DFT results

ωB97X-D3(BJ) run on gaseous AuI⁻, doublet, anion of: gold monoiodide finished: E_ZPE = 0.009 eV, harmonic frequency ωe = 149 1/cm
DFT-LDA run on untwisted bilayer WSe2 with stacking sequence AbA-AbA, stacking listed bottom to top, anions in uppercase (remark: not checked against measurements) finished: total energy minus that of the AbA BcB stacking sequence = 68.90 meV per unit cell, interlayer gap Δz between the interfacial atomic planes = 3.811 Å
PBE0-D3(BJ)/SMD//B3LYP-D4 run on aqueous cleavage of the Sn-O bond of Sn(OH)3-OZn(OH)(H2O)2 (a cluster model of an oxide of In, Ga, Zn or Sn, such as IGZO or ITO) by H2O2 (keeping its O-O bond), pathway with the entering group first bound to the metal, at 1 M etchant with 3 more explicit waters (remark: this method missed its lab check; includes the metal's uptake of water; the metal may hold too few waters; forms with a further bridge, which can be much lower, were left out) finished: Gibbs free energy of the reactant complex relative to the separated reactants at 25 °C = -83.2 kJ/mol, activation free energy ΔG‡ from the isolated reactants to TS1 at 25 °C (H transfer with formation of the Sn-O bond) = -50.0 kJ/mol, ΔG(INT1) at 25 °C relative to separated reactants (scissile bond intact, incoming non-water ligand coordinated to the metal) = -91.5 kJ/mol, Gibbs free energy of TS2 (2 H transfers) relative to the separated reactants at 25 °C = -43.4 kJ/mol, second-intermediate free energy referenced to the free reactants (bond not yet broken, entering group other than water bonded to the metal, 25 °C) = -48.8 kJ/mol, G(TS3, Sn-O breaking) − ΣG(isolated reactants) at 25 °C = -45.6 kJ/mol
r²SCAN+rVV10//rev-vdW-DF2 run on CF3CCHC(CF2)O* → CF2CCHC(CF2)O* + F* on the Al-terminated θ-CuAl2(001) surface (remark: not checked against measurements) finished: surface reaction energy ΔE, each adsorbate in its own cell = -1.03 eV
r²SCAN+rVV10 run on a-SiO2 (4.1 OH/nm²), band of the Si-C stretch of CH3 bonded to Si (mixed with the skeletal bend at Si bonded to C, two N and O; one mode per cell) at the reacting site after the step O-H* + SiMe2(NMe2)2 → O-SiMe(NMe2)2* + CH4, lateral cell size 1.5 nm² (remark: not checked against measurements; one small patch, and a learned potential made the glass; the product may have lower forms) finished: out-of-plane IR intensity per cell = 19 km/mol
PBEsol on HSE06 geometries run on wurtzite ZnO (space group P6_3mc, hexagonal), Mg_Zn-Vac_Zn complex, charge -1, spin 1/2, about Cs symmetry, nucleus: Mg with 4 O at 1.88 to 1.98 Å, part of the defect, 3.36 Å from the atom with the most spin (remark: the isotropic part lacks core polarization) finished: ²⁵Mg Fermi contact term a_iso = 0.19 MHz, b(²⁵Mg) = (A∥ − a)/2 = -0.03 MHz
HSE06 on r²SCAN geometries run on amorphous Ga2O3, O atom (bonded to 4 Ga; to 3 Ga without the defect; 3.32 Å from the defect) at an O vacancy (charge +2; the missing O was bonded to 3 Ga; nearest metals Ga at 2.2 Å, Ga at 2.3 Å, Ga at 2.7 Å, Ga at 3.3 Å and Ga at 3.8 Å) (remark: such values missed their lab check; a learned potential made the glass) finished: NQCC C_Q for ¹⁷O = 1.89 MHz
r²SCAN ΔSCF on r²SCAN+rVV10 geometries run on fluorinated (001) surface of monoclinic HfO2 with a bridging F coverage of 7.6 nm⁻², C atom (bonded to 3 H and O) of intact adsorbed MeOH, adsorption density 0.95 nm⁻² (remark: not checked against measurements; one of several forms of this termination; the surface is metastable, as it has a lower form) finished: C 1s core-level shift (CLS) with respect to carbon bonded to 3 H and one O in the free methanol molecule = -0.02 eV, initial-state part of the C 1s shift (relative to C bonded to 3 H and O in gaseous MeOH) = 1.29 eV, final-state (screening) part of the C 1s shift (relative to C bonded to 3 H and O in gaseous MeOH) = -1.31 eV
DLPNO-CCSD(T)/CBS//B3LYP-D4 plus ωB97M-V/SMD solvation run on Si–O bond-breaking step in the wet etching of SiO2 (modeled by the Si(OH)3-OSiH3 cluster) by aqueous HO2⁻ with retention of the etchant's O–O bond, 3 additional explicit water molecules, 1 M etchant, associative mechanism (remark: this method missed its lab check) finished: Gibbs free energy of the reactant complex relative to the separated reactants at 25 °C = -16.4 kJ/mol, G(TS1) − G(separated reactants) for Si–O formation at 25 °C = 21.7 kJ/mol, relative Gibbs energy of the intermediate adduct (25 °C, separated reactants taken as zero) = 5.1 kJ/mol, free energy of the second transition state (Si–O bond breaking) relative to the isolated reactants at 25 °C = 51.8 kJ/mol, Gibbs free energy of the product complex relative to the separated reactants at 25 °C = 9.4 kJ/mol
PBE0-D3(BJ)//ωB97X-D3(BJ) run on gas-phase dissociative ionization e⁻ + HfCl4(SMe2) → HfCl4 + Me2S⁺ + 2 e⁻ (remark: not checked against measurements) finished: 0 K thermochemical limit for the reaction = 9.24 eV
a collision-limit estimate on ωB97M-V//PBE0-D3(BJ) run on the gas-phase reaction Pb(NMe2)2 → Pb(NMe2) + NMe2 (remark: not checked against measurements) finished: common logarithm of an upper bound on the high-pressure-limit rate constant in s⁻¹ at 200 °C = -1.5, common logarithm of an upper bound on the high-pressure-limit rate constant in s⁻¹ at 300 °C = 2.1, common logarithm of an upper bound on the high-pressure-limit rate constant in s⁻¹ at 400 °C = 4.6
RPBE//r²SCAN+rVV10 run on amorphous InGaZnO4 surface with an OH density of 6.9 nm⁻², reaction O-H* + O-ZnEt* → (O)2Zn* + C2H6 (later ligand exchange; following O-H* + ZnEt2 → O-ZnEt* + C2H6; the grafted Zn is bonded to two O of the surface), 1.16 nm² slab cell (remark: r2SCAN+rVV10 missed its lab check on barriers; a higher saddle may lie on the way; may be largely strain; one patch of a glass that a learned potential made) finished: barrier height = 1.74 eV, barrier for the back reaction of the adsorbed products = 0.94 eV